Calculated properties

With r²SCAN+rVV10 shifted to the HSE06 gap, we obtain for cubic magnesium telluride [Pm-3n, cubic] a direct optical absorption onset E<sub>onset</sub> at 10 μm⁻¹ of 4.25 eV, a direct optical absorption coefficient α at λ = 589 nm of 0.00 per μm and an ideal solar cell efficiency for a 0.5 μm thick absorber with direct absorption only of 3.5 %.
Calculations on cubic Sr<sub>6</sub>TiO<sub>8</sub> [Fm-3m, cubic] with r²SCAN shifted to the HSE06 gap yield a direct optical absorption onset E<sub>onset</sub> at 10 μm⁻¹ of 4.93 eV, a direct optical absorption coefficient α at λ = 589 nm of 0.00 per μm and an ideal solar cell efficiency for a 0.5 μm thick absorber with direct absorption only of 0.0 %.
Calculations on cubic HfTe<sub>3</sub>O<sub>8</sub> [Ia-3, cubic] with r²SCAN shifted to the HSE06 gap yield a direct optical absorption onset E<sub>onset</sub> at 10 μm⁻¹ of 5.42 eV, a direct optical absorption coefficient α at λ = 589 nm of 0.00 per μm and an ideal solar cell efficiency for a 0.5 μm thick absorber with direct absorption only of 0.0 %.
Calculations on LiSr2(CN2)I3 [Fd-3m] with r²SCAN shifted to the HSE06 gap yield a direct optical absorption onset E<sub>onset</sub> at 10 μm⁻¹ of 5.76 eV, a direct optical absorption coefficient α at λ = 589 nm of 0.00 per μm and an ideal solar cell efficiency for a 0.5 μm thick absorber with direct absorption only of 0.0 %.